Formula & Symmetry & Case & Method & Remark & Result \\
\hline
In-site Fe near the a-HfO$_2$/a-In$_3$GaZn$_2$O$_8$ interface & - & 0.7 Å into the amorphous In3GaZn2O8 from interface 2, at a site bonded to 6 O & HISS & one site in one model; includes a wider rearrangement of the stack & transition level above valence band of amorphous In3GaZn2O8 (+1/0) 1.22 eV \\
halite-structure MgO with 2 Y at Mg sites plus 1 Mg vacancy, 16 formula units per cell & - & lowest arrangement found, stress-free, space group C2 & r2SCAN+rVV10 & not checked against measurements & share of O in the valence band edge 0.95; share of O in the conduction band edge 0.44; share of Mg in the conduction band edge 0.40; share of Y in the conduction band edge 0.16 \\
alpha-quartz O$_2$Si & #154 & ($\mathrm{Va_{Si}}$ + $\mathrm{Zr_{Si}}$) complex, net spin 0 μB at charge 0 and 1 μB at charge -1 & DD-r2SCAN & a lower electronic state was found; the carrier changes its orbital on the way; one vibration describes it poorly; such barriers missed their lab check, and real ones can be far lower & classical capture barrier from the configuration-coordinate curves (hole capture at charge -1) 0.12 eV; Marcus capture barrier (hole capture at charge -1) 0.03 eV \\
otherwise bare AlAs(110) surface & - & reaction CH3* + H* → CH4(g) (recombinative desorption) at two bonded surface atoms (Al-CH3 and As-H), 1.36 nm² cell & r2SCAN+rVV10 & - & C-H distance at the transition state (a bond that the reaction forms) 1.62 Å; Al-C distance at the transition state (a bond that the reaction breaks) 2.06 Å; As-H distance at the transition state (a bond that the reaction breaks) 1.77 Å; lower bound on the transition state's imaginary frequency 924 cm-1 \\
wurtzite GaN & #186 & ($\mathrm{Sc_{Ga}}$ + $\mathrm{Fe_{Ga}}$) complex, charge +1, spin 2, about C1 symmetry, nucleus: Fe with 4 N at 1.87 to 1.94 Å, part of the defect and with the most spin & PBEsol on HSE06 geometries & transition-metal guests' couplings missed their lab check; the orbital term is left out, and may be large & isotropic ⁵⁷Fe hyperfine coupling a -11.3 MHz; axial ⁵⁷Fe hyperfine coupling b (A∥ = a + 2b) 2.89 MHz \\
interstitial Si in amorphous Mo$_2$C & - & relaxed from the largest voids, mean over sites & r2SCAN & this method missed its lab check; a learned potential made the glass; other atoms move most in some hops; some hops don't start from their lowest state; single hops understate the barrier to diffusion & barrier of the easiest single hop 1.14 eV; solution energy at the easiest hop's saddle (against bulk Si) 1.64 eV \\
zinc-blende ZnS & F-43m & Al migration by the vacancy mechanism, path: the lowest for long-range travel, on Zn's site, paired with a vacancy of Zn, charge -1 & PBEsol & not checked against measurements & migration barrier 1.32 eV; migration volume (positive if pressure raises the barrier) -3.7 Å³; slope of the migration barrier with tensile biaxial strain in the (001) plane (minimum over orientations) -23 meV/%; slope of the migration barrier with tensile biaxial strain in the (001) plane (maximum over orientations) 89 meV/%; slope of the migration barrier with tensile strain under uniaxial stress along [110] (minimum over orientations) -12 meV/%; slope of the migration barrier with tensile strain under uniaxial stress along [110] (maximum over orientations) 56 meV/% \\
atomic O adsorbed on Ir(211) precovered with 1.6 (MeCp) per nm² & - & 1.82 nm² cell & RPBE//rev-vdW-DF2 & the same calculation in rev-vdW-DF2 missed its lab check on clean surfaces; the clean surface's cell may differ in width & change in adsorption energy from the clean surface (positive if weaker) 0.00 eV \\
bixbyite In2O3 & Ia-3 & Al on In's site next to Al on In's site, charge +1, spin 1/2, on the In site with 6 O at a mean 2.18 Å and the In site with 6 O at a mean 2.19 Å, about C1 symmetry, nucleus: In with 6 O at 2.11 to 2.34 Å, 2.34 Å from the atom with the most spin & r2SCAN on HSE06 geometries & the isotropic part lacks core polarization & isotropic ¹¹⁵In hyperfine coupling a -61.4 MHz; axial ¹¹⁵In hyperfine coupling b (A∥ = a + 2b) -0.75 MHz \\
β-Ga2O3 & C2/m & In on Ga's site next to Mg on Ga's site, charge +1, spin 1, on the Ga site with 6 O at a mean 2.00 Å and the Ga site with 6 O at a mean 2.00 Å, about C1 symmetry, nucleus: Mg with 6 O at 1.96 to 2.15 Å, part of the defect, 2.15 Å from the atom with the most spin & HSE06 & the isotropic part lacks core polarization & principal ²⁵Mg hyperfine value (smallest in size) 1.78 MHz; principal ²⁵Mg hyperfine value (middle in size) 1.97 MHz; principal ²⁵Mg hyperfine value (largest in size) 2.29 MHz \\
the gas-phase protolysis Sc(Me-amd)Cp2 + N2H4 → Sc(NH2NH)Cp2 + HMe-amd & - & HMe-amd: N,N'-dimethylacetamidine, Me-amd: N,N'-dimethylacetamidinate & transition-state theory with Eckart tunneling on ωB97M-V//ωB97X-D3(BJ) & this method missed its lab check on rates; overstated, as the saddle lies below the reactants & log10 of the rate constant in cm³ molecule⁻¹ s⁻¹ (100 °C, high-pressure limit) -18.3; log10 of the rate constant in cm³ molecule⁻¹ s⁻¹ (200 °C, high-pressure limit) -16.2; log10 of the rate constant in cm³ molecule⁻¹ s⁻¹ (300 °C, high-pressure limit) -15.6; log10 of the rate constant in cm³ molecule⁻¹ s⁻¹ (400 °C, high-pressure limit) -15.5 \\
β-Si$_3$N$_4$(0001) with 6.0 NH$_2$/nm² and 6.0 NH/nm² & - & band of the antisymmetric deformation of CH3 bonded to C (4 modes per cell) at the reacting site after the step Ru(dmbd)(CO)3 → Ru(dmbd)(CO)2* + CO (dmbd = 2,3-dimethylbutadiene), 1.5 nm² cell & r2SCAN+rVV10 & the product may have lower forms & share of the named motion in the band 75 % \\
the aqueous cleavage of the Si-O bond of Si(OSiH3)(OH)2-OH (a cluster model of SiO2) by HF2⁻ with NH4⁺ & - & 3 further explicit waters, etchant at 1 mol/L, its parts already together, associative path & LC-ωPBE-D3(BJ)/SMD//B3LYP-D4 & this method missed its lab check; the vibrations don't confirm a saddle & Gibbs energy of the second transition state relative to the separated reactants (H transfer, 25 °C) 36.0 kJ/mol \\
corundum (Al$_2$O$_3$) & - & ($\mathrm{Ga_{Al}}$ + $\mathrm{C_{O}}$) complex, charge -1, spin 1/2, about C1 symmetry, nucleus: O with 4 Al at 1.86 to 1.96 Å, 2.7 Å from the atom with the most spin, mean of 2 alike & r2SCAN on HSE06 geometries & in a test radical the isotropic part was over 25% off the all-electron value & isotropic ¹⁷O hyperfine coupling a -32.6 MHz; axial ¹⁷O hyperfine coupling b (A∥ = a + 2b) -6.38 MHz \\
baddeleyite (O$_2$Zr) & - & ($\mathrm{La_{Zr}}$ + $\mathrm{Al_{Zr}}$) complex, in its lowest form at each charge & r2SCAN & not checked against measurements & lowest principal value of the elastic dipole (positive if it expands the crystal) (charge -2, Fermi level at the valence band top) -0.2 eV; middle principal value of the elastic dipole (positive if it expands the crystal) (charge -2, Fermi level at the valence band top) 8.7 eV; highest principal value of the elastic dipole (positive if it expands the crystal) (charge -2, Fermi level at the valence band top) 23.1 eV \\
hexagonal B$_2$Zr & #191 & Hf diffusion via vacancies, on Zr's site, paired with a vacancy of Zr & RPBE on r2SCAN geometries & not checked against measurements; activation energies built on it missed their lab check & migration barrier (within the (001) plane) 6.01 eV; upper bound on the migration barrier (in all three dimensions) 7.96 eV; top of the highest hop in which the guest moves (above the lowest guest-vacancy pair) 6.01 eV \\
monoclinic P21/c phase of ZrO$_2$ with 12.5% of its cations replaced by Ce plane by plane in adjacent cation planes normal to a of the polar phase & - & stress-free, Zr28Ce4O64 cell & PBEsol & not checked against measurements & mean optical permittivity 5.58 \\
amorphous Ga-Zn oxide (Ga:Zn = 1:5) & - & O atom (bonded to 4 Zn; 2.51 Å from the defect) at an O vacancy with one H 2.8 Å away (charge -1; as H on metal; the missing O was bonded to 1 Ga and 2 Zn; the metals nearest to the vacant site are Zn at 1.5 Å, Ga at 1.6 Å, Zn at 1.9 Å, Zn at 3.2 Å and Zn at 3.5 Å) & r2SCAN & not checked against measurements; a learned potential made the glass; metals trap two of the electrons, and in HSE06 such forms are almost never as stable as charge +1; without the cell's charged background, about 0.2 eV higher per unit of positive charge; with the core hole its sign may differ & initial-state O 1s binding-energy shift (relative to its element's mean in the defect-free film) -0.29 eV; initial-state O 1s binding-energy shift (relative to the same atom without the defect) 0.17 eV \\
the reaction SiH3CH3* → SiH2CH3* + H* on Ni/Si-terminated NiSi(111) precovered with 1.9 (EtCp) per nm² & - & 1.54 nm² cell & harmonic transition-state theory on r2SCAN+rVV10//rev-vdW-DF2 & the same calculation in rev-vdW-DF2 missed its lab check on clean surfaces' barriers; no saddle was found on the path & log10 of the forward rate constant in s⁻¹ (200 °C) 12.9; log10 of the forward rate constant in s⁻¹ (300 °C) 13.0; log10 of the forward rate constant in s⁻¹ (400 °C) 13.1; log10 of the backward rate constant in s⁻¹ (300 °C, per site at unit coverages) 1.8 \\
near-interface indium vacancy at the Al$_2$O$_3$/In$_{0.5}$Ga$_{0.5}$As(001) interface with cation termination & - & 3.3 Å into the In0.5Ga0.5As from interface 2, the lower cation-terminated (001) face of In0.5Ga0.5As against Al2O3, at a site bonded to 4 As & TASK & one site in one model; the defect moves or rebonds away from this site; includes a wider rearrangement of the stack; the same calculation in HSE06 missed its lab check & effective correlation energy U (charge +1) 0.74 eV; effective correlation energy U (charge 0) -0.48 eV \\
three-step thermal ALD of Ni on the Ni(111) surface with sequential Ni(CH$_2$CHCH$_2$)$_2$, NH$_3$ and H$_2$ exposures & - & doses: 10 Pa for 2 s then 100 Pa for 10 s then 100 Pa for 10 s, with 5 s purges & a mean-field microkinetic model on r2SCAN+rVV10//rev-vdW-DF2 (worse than guessing on published processes) & this model missed its lab check; the model has no sink for the precursor's carbon, so any that stays limits growth; unlimited, CVD-like growth from an endless supply of gas, with solid C favoured & net Ni growth per cycle (400 °C) 4.1 atoms/nm² \\
zinc-blende GaP & - & $\mathrm{Rh_{Ga}}$ defect, net spin 1 μB at charge +1 and 0 μB at charge 0 & r2SCAN + one-dimensional multiphonon theory with HSE06 coupling & the spin is unsure; a lower electronic state was found; the carrier changes its orbital on the way; from an extrapolated curve; such values missed their lab check badly, and real capture can be far faster & direct multiphonon capture cross-section at 300 K (hole capture at charge 0) 3.3e-15 cm² \\
bare tetragonal SrTiO3(001), SrO-ended & - & ordered monolayer of the phosphonic acid C18H39O3P (R-PO(OH)2 → RPO3H* + H*, R = octadecyl, H* on a surface anion), 2.2 molecules per nm², 2 per cell & r2SCAN+rVV10 on rev-vdW-DF2 geometries & not checked against measurements; protons moved, so the layer isn't quite the equation's product; includes a rearrangement of the surface & reaction energy per molecule (from the uncoated surface and the gas, negative if favourable) -4.93 eV \\
zinc-blende SiGe & F-43m & P on Ge's site next to a vacancy of Si, an ordered alloy, charge -1, C3v symmetry, local vibrational mode: the only one, 2-fold degenerate & PBEsol at r2SCAN's lattice & the ground state's spin is unsure; another spin is lower in r2SCAN & harmonic wavenumber (64-site cell, one k-point) 418 cm-1 \\